| formula | symmetry | experiment | functional | E_f [eV per atom] |
|---|---|---|---|---|
| orthorhombic PrC12Br2 | Immm | - | r2SCAN+rVV10 | -0.34 |
| triclinic Ni16Pt15AuGe7Si24B | P1 | - | r²SCAN | -0.49 |
| MoTe5O18 | Pc | - | r2SCAN+rVV10 | -1.21 |
| BeAl2O4 | Pnma | formation enthalpy = -549.8 kcal/mol (chrysoberyl) | r2SCAN+U | -3.32 |
| monoclinic manganese rhodium telluride (MnRhTe4) | P2/m | - | r²SCAN | -0.38 |
| Ba2LuZrHO5 | Pmma | - | r²SCAN | -3.12 |
| rhombohedral Ti5C4Bi | R-3m | - | r²SCAN | -0.81 |
| triclinic LiCa7La16Sn8O48 | P-1 | - | HSE06 | -2.85 |
| Cu2VI5 | Cm | - | revTPSS | -0.23 |
| Cu6PtTe6 | P-31m | - | r2SCAN+rVV10 | -0.05 |
| orthorhombic Cs2AgVSe2S2 | Fdd2 | - | r²SCAN | -1.12 |
| rhombohedral thallium barium vanadium oxide (Tl4BaV2O8) | R-3m | - | r²SCAN | -2.11 |
| orthorhombic nickel aluminum oxide (Ni7Al2O10) | Pmma | - | r2SCAN+U | -1.79 |
| orthorhombic potassium lutetium copper selenide (KLu2CuSe4) | Cmcm | - | r2SCAN+rVV10 | -1.69 |
| monoclinic nickel palladium oxide (Ni2Pd5O12) | P2/m | - | r2SCANh | -0.58 |
| rhombohedral titanium aluminum carbide (Ti3Al2C2) | R-3m | - | r²SCAN | -0.71 |
| Mg2InPN4 | I-42m | - | r2SCAN+rVV10 | -0.87 |
| tetragonal intermetallic ScAl | I-4m2 | - | PBEsol | -0.41 |
| anti-Ruddlesden-Popper Sr4Sb2O | - | - | r²SCAN | -1.82 |
| SnO | P63mc | SnO (P4/nmm): formation enthalpy = -68.4 kcal/mol (single crystal, 298 K) | r²SCAN | -0.97 |
| Cu2InAlTe4 | I-4 | - | HSE06 | -0.47 |
| monoclinic Sb7Te | C2/m | - | r2SCAN+rVV10 | 0.04 |
| Li2SiN2 | I-42d | - | r²SCAN | -1.07 |
| Ca2Th3Ge3C | P63/mcm | - | r²SCAN | -0.77 |
| tetragonal Mg8PdCd7Si16P32 | P-4 | - | r2SCANh | -0.41 |
| rhombohedral BiAlO3 | R3c | - | PBEsol | -2.16 |
| Ag2CdGeS4 | Pc | - | r2SCAN+rVV10 | -0.43 |
| trigonal nickel selenide (Ni2Se3) | P-31c | - | r2SCAN+rVV10 | -0.34 |
| monoclinic cesium silver bismuth fluoride (CsAg7Bi8F32) | Cm | - | r2SCAN0 | -2.22 |
| NaAlSiO4 | I-4 | NaAlSiO4 (phase not stated): formation enthalpy = -2092.8 kJ/mol (298 K) | r²SCAN | -2.96 |
| tetragonal Ba2AgHfAsO3 | P4/nmm | - | r²SCAN | -2.49 |
| Hf2SnO5 | P21/c | - | r²SCAN | -3.17 |